Computed values

| crystal | space group | case | functional | volume [Å³ per atom] |
|---|---|---|---|---|
| Ag₂GeSiS₄ | Fmm2 | - | DFT-PBEsol | 20.7 |
| Ca₂N₂F | C2/c | (001) plane strained biaxially by -2% | DFT-HSE06 | 14.4 |